First-principles data

trigonal CaLaIrCu in P3m1
functional: LDA
near-Fermi-level density of states (DOS, window half-width ≈ 0.2 eV): 0.520 states/eV per atom
mean magnitude of the group velocity on the Fermi surface: 4.597 10⁵ m/s

orthorhombic CaPtPb2O6 in Cmmm, uniaxial strain ∥ [100]: +4.5%
functional: HSE06
remark: doubtful: the average over energy may be far from the value at the Fermi level itself, and can even change the other way
near-Fermi-level density of states (DOS, window half-width ≈ 0.2 eV): 0.074 states/eV per atom

monoclinic Na2HOCl in P21/m
functional: mTASK
calculated energy gap: 8.32 eV

hexagonal Ru2Si in P-62m, in the unit cell of Co2Si
functional: PBEsol+SOC
near-Fermi-level density of states (DOS, window half-width ≈ 0.2 eV): 0.581 states/eV per atom

rhombohedral PbBi2ZrO6 in R3
functional: r2SCAN
conduction-band effective mass: 0.84 m0

rhombohedral Sc2BiSe in R-3m, in the unit cell of In2BiSe
functional: rev-vdW-DF2
lowest zone-center optical phonon frequency (negative if imaginary): 76.97 1/cm

rhombohedral MgHg3ZnTe5 in R3m
functional: r2SCAN
unit cell dimension a: 4.565 angstrom
cell parameter along the c axis: 56.10 angstrom
theoretical density: 6.541 g/cc
mean distance to the closest neighbouring atom: 2.778 angstrom
smallest first-neighbour distance of zinc: 2.663 angstrom
maximum distance from Zn to its first-shell neighbors: 2.745 angstrom

tetragonal SrCdF4 in I41/a, in the unit cell of SrZnF4
functional: PBEsol
mean distance to the closest neighbouring atom: 2.258 angstrom
⟨d⟩ from the Cd site to its 4 NNs: 2.223 angstrom

trigonal MgLaCu2P2 in P-3m1
functional: PBEsol
theoretical density: 5.727 g/cc
mean distance to the closest neighbouring atom: 2.506 angstrom
unit cell dimension a: 3.972 angstrom
cell parameter along the c axis: 7.473 angstrom
⟨d⟩ from the Cu site to its 7 NNs: 2.633 angstrom

monoclinic Hg2CdSTe2 in Cm
functional: mBJ
calculated energy gap: 0.50 eV

O1-NiO2 in P-3m1, uniaxial strain ∥ [1-100]: +0.75%
functional: HSE06+D3(BJ)
calculated direct gap Eg,dir: 2.535 eV

orthorhombic Sc2ZrN2 in Immm
functional: r2SCAN+rVV10
V/N: 14.1 Å³/atom